With r2SCAN meta-GGA, we obtain for hexagonal GaV4N3 [P63/mmc] a volume of 10 Å³ per atom.
Calculations on anatase (TiO2) with optB86b-vdW yield a computed smallest direct gap of 2.43 eV. As measured, it has a smallest direct gap of 3.5 eV (anatase).
Calculations on Ca4Al5O10(AsO4) [Cm] with r2SCAN meta-GGA yield a net magnetic moment μ of 0.0 μB per atom.
Calculations on hexagonal AcCdIn(0001) surface [P63mc] with r2SCAN+rVV10 yield a γ_surf of 1.1 J/m².